amorphous SiO2 with 4.1 OH per nm², band of the antisymmetric C-H stretch of CH2 bonded to C and N (the lower in wavenumber of 2 such; one mode per cell) at the reacting site before the step O-H* + (O)2Hf(NEtMe)2* → (O)3Hf(NEtMe)* + HNEtMe (earlier: Hf(NEtMe)4 binds at O-H and loses NEtMe as HNEtMe, then the grafted group loses NEtMe as HNEtMe to another O-H), 1.5 nm² cell by r2SCAN+rVV10 (remark: not checked against measurements; one small patch, and a learned potential made the glass) → infrared intensity (per cell, field normal to the surface) 7.3 km/mol